Calculated properties

r2SCAN+rVV10 gives KTlIn2Br4 (P2/m) an electron effective mass mn* (density of states) of 0.48 m0, a conduction-band effective DOS at 300 K of 8.3e+18 cm⁻³, an E_CB2 − E_CB1 of 0.23 eV, an effective hole mass of 0.37 m0, a valence-band density-of-states effective mass of 0.53 m0 and an effective density of states at the valence band edge at 300 K of 9.8e+18 cm⁻³.
r2SCAN+U gives orthorhombic Co2(SeO3)F2 (Pnma) an electron effective mass mn* (density of states) of 23 m0, a conduction-band effective DOS at 300 K of 2.7e+21 cm⁻³, a separation between the lowest conduction band and the next one of the same spin of 0.00 eV, an effective hole mass of 18 m0, a valence-band density-of-states effective mass of 22 m0 and an effective density of states at the valence band edge at 300 K of 2.6e+21 cm⁻³.
r2SCAN+U predicts that tetragonal Sr3CrSbO7 (I4mm) has an electron effective mass mn* (density of states) of 0.60 m0, a conduction-band effective DOS at 300 K of 1.2e+19 cm⁻³, a separation between the lowest conduction band and the next one of the same spin of 2.04 eV, an effective hole mass of 3.3 m0, a valence-band density-of-states effective mass of 4.4 m0 and an effective density of states at the valence band edge at 300 K of 2.3e+20 cm⁻³.
r2SCAN+rVV10 gives CuC8H16S4Br (I4) an electron effective mass mn* (density of states) of 2.2 m0, a conduction-band effective DOS at 300 K of 8.2e+19 cm⁻³, an E_CB2 − E_CB1 of 0.47 eV, an effective hole mass of 23 m0, a valence-band density-of-states effective mass of 18 m0 and an effective density of states at the valence band edge at 300 K of 2e+21 cm⁻³.
r2SCAN+rVV10 gives tetragonal Ra2TeF2 (I4/mmm) an electron effective mass mn* (density of states) of 0.70 m0, a conduction-band effective DOS at 300 K of 1.5e+19 cm⁻³, an E_CB2 − E_CB1 of 0.23 eV, an effective hole mass of 0.88 m0, a valence-band density-of-states effective mass of 6.9 m0 and an effective density of states at the valence band edge at 300 K of 4.6e+20 cm⁻³.
r2SCAN+rVV10 gives rhombohedral Ga7Te10 (R32) an electron effective mass mn* (density of states) of 3.0 m0, a conduction-band effective DOS at 300 K of 1.3e+20 cm⁻³, an E_CB2 − E_CB1 of 0.01 eV, an effective hole mass of 2.5 m0, a valence-band density-of-states effective mass of 5.0 m0 and an effective density of states at the valence band edge at 300 K of 2.8e+20 cm⁻³.
r²SCAN gives orthorhombic BaAsO2Cl (Cmcm) an electron effective mass mn* (density of states) of 3.1 m0, a conduction-band effective DOS at 300 K of 1.3e+20 cm⁻³, an E_CB2 − E_CB1 of 0.27 eV, an effective hole mass of 3.8 m0, a valence-band density-of-states effective mass of 6.4 m0 and an effective density of states at the valence band edge at 300 K of 4e+20 cm⁻³.
r2SCAN+rVV10 predicts that Na2LaBiTe4 (P2/m) has an electron effective mass mn* (density of states) of 0.34 m0, a conduction-band effective DOS at 300 K of 5e+18 cm⁻³, an E_CB2 − E_CB1 of 0.81 eV, an effective hole mass of 0.59 m0, a valence-band density-of-states effective mass of 0.81 m0 and an effective density of states at the valence band edge at 300 K of 1.8e+19 cm⁻³.
r2SCAN+rVV10 predicts that C27H24FeN2 (P1) has an electron effective mass mn* (density of states) of 6.6 m0, a conduction-band effective DOS at 300 K of 4.2e+20 cm⁻³, an E_CB2 − E_CB1 of 0.48 eV, an effective hole mass of 24 m0, a valence-band density-of-states effective mass of 13 m0 and an effective density of states at the valence band edge at 300 K of 1.2e+21 cm⁻³.
r2SCAN+U gives tetragonal Y3Fe4GaO12 (I-42d) an electron effective mass mn* (density of states) of 1.1 m0, a conduction-band effective DOS at 300 K of 2.7e+19 cm⁻³, a separation between the lowest conduction band and the next one of the same spin of 0.29 eV, an energy offset to the CBM of the other spin channel of 0.25 eV, an effective hole mass of 4.1 m0 and a valence-band density-of-states effective mass of 3.4 m0.
r2SCAN+rVV10 gives Rb2LiCaCl5 (Cmc21) an electron effective mass mn* (density of states) of 1.6 m0, a conduction-band effective DOS at 300 K of 5.3e+19 cm⁻³, an E_CB2 − E_CB1 of 0.05 eV, an effective hole mass of 6.1 m0, a valence-band density-of-states effective mass of 7.6 m0 and an effective density of states at the valence band edge at 300 K of 5.3e+20 cm⁻³.
r2SCAN+U gives monoclinic BaMgVF7 (P21/c) an electron effective mass mn* (density of states) of 30 m0, a conduction-band effective DOS at 300 K of 4.1e+21 cm⁻³, a separation between the lowest conduction band and the next one of the same spin of 0.00 eV, an energy offset to the CBM of the other spin channel of 1.25 eV, a valence-band density-of-states effective mass of 26 m0 and an effective density of states at the valence band edge at 300 K of 3.2e+21 cm⁻³.
r²SCAN predicts that monoclinic NaAlSi3O8 (Pc) has an electron effective mass mn* (density of states) of 0.50 m0, a conduction-band effective DOS at 300 K of 8.9e+18 cm⁻³, an E_CB2 − E_CB1 of 2.07 eV, an effective hole mass of 9.7 m0, a valence-band density-of-states effective mass of 9.3 m0 and an effective density of states at the valence band edge at 300 K of 7.1e+20 cm⁻³.
r2SCAN+U gives cubic Tl2Mn2O7 (Fd-3m) an electron effective mass mn* (density of states) of 0.14 m0, a conduction-band effective DOS at 300 K of 1.3e+18 cm⁻³, a separation between the lowest conduction band and the next one of the same spin of 2.33 eV, an energy offset to the CBM of the other spin channel of 1.19 eV, an effective hole mass of 3.6 m0 and a valence-band density-of-states effective mass of 4.5 m0.
r²SCAN gives K3OsN3 (Cmcm) an electron effective mass mn* (density of states) of 7.5 m0, a conduction-band effective DOS at 300 K of 5.1e+20 cm⁻³, an E_CB2 − E_CB1 of 0.00 eV, an effective hole mass of 4.6 m0, a valence-band density-of-states effective mass of 4.0 m0 and an effective density of states at the valence band edge at 300 K of 2e+20 cm⁻³.
r2SCAN+rVV10 predicts that triclinic C14H22Cl4N4 (P-1) has an electron effective mass mn* (density of states) of 4.5 m0, a conduction-band effective DOS at 300 K of 2.4e+20 cm⁻³, an E_CB2 − E_CB1 of 0.05 eV, an effective hole mass of 8.9 m0, a valence-band density-of-states effective mass of 10 m0 and an effective density of states at the valence band edge at 300 K of 8.3e+20 cm⁻³.
r²SCAN gives monoclinic SrRhF5 (C2/c) an electron effective mass mn* (density of states) of 6.6 m0, a conduction-band effective DOS at 300 K of 4.3e+20 cm⁻³, an E_CB2 − E_CB1 of 1.33 eV, an effective hole mass of 7.7 m0, a valence-band density-of-states effective mass of 12 m0 and an effective density of states at the valence band edge at 300 K of 9.8e+20 cm⁻³.
r2SCAN+rVV10 predicts that monoclinic Rb3Sc2NpTe6 (C2/m) has an electron effective mass mn* (density of states) of 1.7 m0, a conduction-band effective DOS at 300 K of 5.7e+19 cm⁻³, a separation between the lowest conduction band and the next one of the same spin of 0.04 eV, an effective hole mass of 1.2 m0, a valence-band density-of-states effective mass of 1.3 m0 and an effective density of states at the valence band edge at 300 K of 3.9e+19 cm⁻³.
r2SCAN+U predicts that trigonal Cs3TlNi2F9 (P-3m1) has an electron effective mass mn* (density of states) of 0.89 m0, a conduction-band effective DOS at 300 K of 2.1e+19 cm⁻³, a separation between the lowest conduction band and the next one of the same spin of 3.57 eV, an effective hole mass of 11 m0, a valence-band density-of-states effective mass of 11 m0 and an effective density of states at the valence band edge at 300 K of 9.1e+20 cm⁻³.
r²SCAN predicts that monoclinic K3Bi2(AsO4)3 (C2/c) has an electron effective mass mn* (density of states) of 2.9 m0, a conduction-band effective DOS at 300 K of 1.2e+20 cm⁻³, an E_CB2 − E_CB1 of 0.00 eV, an effective hole mass of 5.5 m0, a valence-band density-of-states effective mass of 7.3 m0 and an effective density of states at the valence band edge at 300 K of 5e+20 cm⁻³.
r2SCAN+rVV10 gives triclinic UHCl6 (P-1) an electron effective mass mn* (density of states) of 11 m0, a conduction-band effective DOS at 300 K of 9.4e+20 cm⁻³, a separation between the lowest conduction band and the next one of the same spin of 0.09 eV, an energy offset to the CBM of the other spin channel of 0.34 eV, a valence-band density-of-states effective mass of 28 m0 and an effective density of states at the valence band edge at 300 K of 3.8e+21 cm⁻³.
r²SCAN predicts that tetragonal K2BaNb2O7 (I4/mmm) has an electron effective mass mn* (density of states) of 1.2 m0, a conduction-band effective DOS at 300 K of 3.4e+19 cm⁻³, an E_CB2 − E_CB1 of 0.05 eV, an effective hole mass of 3.7 m0, a valence-band density-of-states effective mass of 5.6 m0 and an effective density of states at the valence band edge at 300 K of 3.3e+20 cm⁻³.
r2SCAN+rVV10 predicts that LiIn5Cl6 (C2/m) has an electron effective mass mn* (density of states) of 0.50 m0, a conduction-band effective DOS at 300 K of 8.9e+18 cm⁻³, an E_CB2 − E_CB1 of 1.53 eV, an effective hole mass of 0.49 m0, a valence-band density-of-states effective mass of 0.89 m0 and an effective density of states at the valence band edge at 300 K of 2.1e+19 cm⁻³.
r2SCAN+rVV10 predicts that trigonal KScSnBr6 (P-31c) has an electron effective mass mn* (density of states) of 29 m0, a conduction-band effective DOS at 300 K of 3.9e+21 cm⁻³, an E_CB2 − E_CB1 of 0.00 eV, an effective hole mass of 8.6 m0, a valence-band density-of-states effective mass of 14 m0 and an effective density of states at the valence band edge at 300 K of 1.3e+21 cm⁻³.